Computed values

We ran PBEsol on a (0 1 0)-oriented surface of BaI₄ [P1̄] (15.7 Å film) and found that its CBM depth below vacuum is 4.2 eV.